First-principles data

Crystal, System, Theory, Remark, Result
3C-SiC (F-43m) with As on 3.12% of the C sites (1.5×10²¹ cm⁻³), "periodic array of neutral dopants, at the undoped r2SCAN lattice", DFT-r2SCAN, not checked against measurements, mean Δa/a_0 (free cell) 0.748 %; doping-induced linear strain coefficient β (ε = βN) 4.95 Å³; calculated lattice-strain contribution to the doping-induced band gap change 0.015 eV
amorphous InGaZnO4 quenched at 270 K/ps, "Zn atom (bonded to 4 O; 3.01 Å from the defect) at interstitial H (charge -1; as H on metal; nearest metals Zn at 1.7 Å, In at 1.8 Å, Ga at 3.0 Å, Zn at 3.0 Å and Ga at 3.5 Å)", HSE06 on r2SCAN geometries, such values missed their lab check; a learned potential made the glass; usually not the lowest form at this charge, C_Q(⁶⁷Zn) -29.5 MHz
surface reaction SiClI2(ads) → SiI2(ads) + Cl(ads) on C49-TiSi2(021) with Si termination (lattice parameters a < c < b), -, harmonic transition-state theory on r2SCAN+rVV10//rev-vdW-DF2, "the same calculation in rev-vdW-DF2 missed its lab check on barriers; the surface itself rearranges; an adsorbate has partly split; the barrier may be far too high, as the path may not begin at the reactant's lowest pose", log10 of the forward rate constant in s⁻¹ at 200 °C 5.2; log10 of the forward rate constant in s⁻¹ at 300 °C 6.5; log10 of the forward rate constant in s⁻¹ at 400 °C 7.4
otherwise H-terminated Si(001)-(2×1) with rebonded SB steps, "reaction Ga(CH3)3(g) → Ga(CH3)2* + CH3* (dissociative adsorption) at the two atoms of the upper terrace's last dimer (bare Si and bare Si), 4.73 nm² slab cell", rev-vdW-DF2//r2SCAN+rVV10, not checked against measurements; a bare dimer is flat rather than buckled in some state, "energy of adsorption before reaction, with negative values for bound states -0.68 eV; E_rxn (product vs. separated reactants) -2.59 eV"